Calculated properties

[revPBE] ScGaAl2N4 in P3m1: computed smallest direct gap = 2.925 eV
[MACE-MPA-0 (machine-learned potential)] KLaRu2O6 in I-42m, +1.5% biaxial strain in the (001) plane, other dimensions held: energy relative to the unstrained cell = 5.841 meV/atom, mean in-plane stress, positive in tension = 4.830 GPa
[PET-MAD-S 1.6 (machine-learned potential)] B2 WMo in Pm-3m, -0.75% biaxial strain in the (001) plane: energy relative to the unstrained cell = 1.993 meV/atom, mean in-plane stress, positive in tension = -2.672 GPa
[PET-OMat-S (machine-learned potential)] AlB2N3 in P6_3/mmc (remark: doubtful: it includes the strain energy of another functional's geometry): formation energy = -0.52 eV per atom
[PBEsol] MnCoP in P-62m, initial space group Amm2: formation energy = -0.69 eV per atom
[PET-MAD-S 1.6 (machine-learned potential)] CPb3 in P-4m2, (001) plane strained biaxially by +2%: volume = 28.3 Å³ per atom
[LDA] SiSn in P63mc: volume = 25.9 Å³ per atom
[AM05] ordered In0.25Ga0.25Al0.5P in Pmm2 (remark: doubtful: it includes the strain energy of another functional's geometry): formation energy = -0.41 eV per atom